First-principles data

At the r2SCAN+rVV10 shifted to the HSE06 gap level, C12H8Cl2CuN4 (P21/c) shows a refractive index in the long-wavelength limit of 1.79, an optical dielectric constant of 3.19, a real refractive index (589 nm) of 1.83, a long-wavelength birefringence of 0.284, a birefringence at a wavelength of 589 nm of 0.304 and a νd of 27.
According to r2SCAN+U, YAgNiF6 (P-31c) has an occupation n_4d per Ag atom of 10, a DOS-weighted average of E − E_VBM over occupied Ag 4d states of -0.58 eV, an occupation n_4d per Y atom of 0.9, a DOS-weighted average of E − E_VBM over occupied Y 4d states of -4.72 eV, an occupation n_3d per Ni atom of 8.1 and a DOS-weighted average of E − E_VBM over occupied Ni 3d states of -2.85 eV.
At the DFT (r2SCAN) level, CoCu14Al (Amm2) shows a D(EF) of 0.32 per eV per atom.
According to r2SCAN+rVV10 shifted to the HSE06 gap, C6H5OF (P21) has a photon energy hν at the 1 per micron onset of direct absorption of 4.98 eV, a calculated blueshift of the absorption onset from the bandgap of 0.04 eV, a photon energy hν at the 10 per micron onset of direct absorption of 5.02 eV, a direct absorption coefficient at 589 nm of 0.00 per μm and a theoretical maximum power conversion efficiency of a 0.5 μm thick solar cell from direct absorption of 0.0 %.
According to DFT (r2SCAN), BaCrN3 (P21/m) has a first-neighbor distance r(N–N) of 1.29 angstrom, a shortest Cr–N bond length of 1.76 angstrom and a shortest Ba–N bond length of 2.79 angstrom.
At the DFT (r2SCAN) level, Li3Mg5GeSb3 (R3m) shows an average Li Bader charge of 0.87 e, an average Mg Bader charge of 1.55 e, an average Ge Bader charge of -3.05 e and an average Sb Bader charge of -2.44 e.
According to DFT (r2SCAN), Ta5Al3 (Cmmm) has a D(EF) with spin-orbit interaction of 0.57 per eV per atom and a cohesive energy including spin-orbit coupling of 6.28 eV per atom.
According to r2SCAN shifted to the HSE06 gap, CaTi3O7 (Pnma) has a refractive index na at 589 nm of 2.11, a refractive index at 589 nm for light polarized along b of 1.92 and a refractive index nc at 589 nm of 1.90.